DFT results

Within LAK + Boltzmann transport with a constant mean free path, B2 ScRh [Pm3̄m, #221] (after r2SCAN structural relaxation) (remark: the same calculation in r2SCAN missed its lab check) is found to have an apparent carrier conc. n_Hall at 295 K (from magnitude of avg. R_H) of 3.35 ×10²² cm⁻³ and a 295 K Hall mobility per nm of MFP of 0.959 cm²/Vs.
CaNi2Ge2 [I4/mmm] (r2SCAN structure) was studied in HSE06 + Boltzmann transport with a constant mean free path (remark: the same calculation in r2SCAN missed its lab check), where its apparent carrier conc. n_Hall at 295 K (from magnitude of avg. R_H) equals 13.6 ×10²² cm⁻³ and its 295 K Hall mobility per nm of MFP equals 0.473 cm²/Vs.